First-principles data

Task: estimate the r2SCAN result for the (131) orthorhombic B3 Be1 Cr1 Nd1 surface in #65.
Answer: WF 3.74 eV

Q: What does r2SCAN give for hexagonal Nb1 Si1 Tc1 in #189?
A: The modulus of rigidity is 123 GPa and the E is 317 GPa.

Q: What does r2SCAN+rVV10 give for tetragonal Ge1 Ta4 Te1 in #129?
A: The computed Eg is 0.00 eV.

Task: estimate the r2SCAN result for trigonal Al8 Li63 N8 in #156.
Answer: atomic volume 18.6 A^3/atom